formula & space group & functional & volume [Å³/atom] \\
\hline
Co4Pt5Ni4 & I4/m & MACE-MPA-0 (machine-learned potential) & 13.0 \\